DFT results

Crystal, Space group, Case, Functional, Remark, Result, measured
tetragonal Ni₃Ge, I4/mmm, -, DFT (PBE), -, density 9.01 g/cm³; energy above competing phases 47 meV/atom; cohesive energy 4.74 eV/atom; states at Fermi level 0.60 per eV per atom, -
epsilon-FeSi, P2₁3, -, DFT (r2SCAN), the magnetic order is undecided, net magnetic moment 0.5 μB/atom, "FeSi (phase not stated): saturation moment per atom 0.1 μB (5 K, disordered alloy, per Fe atom, magnetisation measurements)"
monoclinic KOs(PO₄)₂, C2/m, -, DFT (r2SCAN), -, net magnetic moment 0.0 μB/atom, -
cubic HfTiMo₄, F4̄3m, -, DFT (PBE), -, density 9.61 g/cm³; cohesive energy 6.23 eV/atom; states at Fermi level 0.54 per eV per atom, -
orthorhombic SnSe, Pnma, -, vdW-DF-cx, -, density 6.31 g/cm³; energy above competing phases -88 meV/atom, "density 6.18 g/cm³ (orthorhombic distorted rock salt, 300 K)"
hexagonal Zr₃Ti₂Sb₃As, P6₃/mcm, -, DFT (r2SCAN), -, formation energy -0.8 eV/atom, -
orthorhombic Zr₂Pt₂GaSb, Pmn2₁, -, r2SCAN+D3, -, volume 20 Å³/atom, -
monoclinic Na₃HfF₇, Cm, -, hybrid DFT (HSE06), -, net magnetic moment 0.0 μB/atom, -
Eu(OH)2I, P21/m, -, DFT (r2SCAN), the magnetic order is undecided, largest atomic moment 6.19 μB; magnetisation 0.79 T; size of the spin polarisation at Fermi level 77 %; lead of parallel spins over the best other order 1 meV per magnetic atom, -
tetragonal CsAuF₄, I4/mcm, -, r2SCAN+rVV10, -, density 5.49 g/cm³; energy above competing phases 30 meV/atom; cohesive energy 3.32 eV/atom, -
monoclinic Hg₂TeI₂, Cc, -, hybrid DFT (HSE06), -, volume 42 Å³/atom, -
orthorhombic La₂SeS₂, Pnma, "gap: G0W0, wavelength: 589, thickness: 500", "r2SCAN with independent particles and G0W0's gap, at long wavelengths", -, long-wave refractive index by independent particles 2.58; long-wave birefringence by independent particles 0.034, -